Simulation summary

We ran SOGGA on TaIrAl (I4mm) and found that its volume is 15.0 Å³/atom. When Pd2PtCu (P4/mmm) is calculated with HSE06, the volume is 14.3 Å³/atom.